Calculated properties

an Os/Ga₂AsSb(110) Schottky junction was studied in r2SCAN, where its specific interfacial energy equals 1.40 J/m^2. a NiSb/BeTe(001) Schottky junction was studied in r2SCAN, where its specific interfacial energy equals 0.882 J/m^2.